Computed values

HSE06 on r2SCAN geometries run on a-InGaZnO4 at a low density of 5.53 g/cm³, O atom (bonded to 3 In at 2.04 to 2.11 Å), defect-free, quenched sample 2 (remark: such values missed their lab check; a learned potential made the glass) finished: nuclear quadrupole coupling constant C_Q of ¹⁷O = 5.32 MHz